DFT results

* tetragonal Nb2 S1 [P4/nmm], under uniaxial strain of +3% in the [110] direction: r2SCAN+D3(BJ) lowest optical phonon at the zone centre (negative if imaginary) 61.04 cm⁻¹
* tetragonal Cr1 Cu2 Pd1 [P4/mmm], cell parameters taken from CrPt2Pd: HSE12 lowest optical phonon at the zone centre (negative if imaginary) 117.5 cm⁻¹
* rhombohedral Mg1 Pb1 Se1 Te1 [R3m]: DFT-LDA lowest optical phonon at the zone centre (negative if imaginary) 66.33 cm⁻¹
* cubic Co1 Ir1 Mg1 Zr1 [F-43m], -1.5% (110) biaxial strain: MACE-MPA-0 (machine-learned potential) lowest optical phonon at the zone centre (negative if imaginary) 163.7 cm⁻¹
* Ni2AuCu3 [P4/mmm]: DFT (r2SCAN) lowest optical phonon at the zone centre (negative if imaginary) 95.19 cm⁻¹
* cubic gallium niobate [F-43m]: hybrid DFT (HSE06) lowest optical phonon at the zone centre (negative if imaginary) 37.37 cm⁻¹
* AuPbAsO4 [P-1]: MACE-MPA-0 (machine-learned potential) (remark: doubtful: it relaxed to a cell whose proportions differ from the given one's by over 8%) lowest optical phonon at the zone centre (negative if imaginary) 45.62 cm⁻¹
* monoclinic As1 Br2 Pb4 Sb1 [P2/m]: PET-OMat-S (machine-learned potential) lowest optical phonon at the zone centre (negative if imaginary) 20.43 cm⁻¹